ZrSbSe [Immm], (100) surface, 9.4 Å film | HSE06 | density of states N(E) averaged over approximately EF ± 0.2 eV: 0.120 states/eV per atom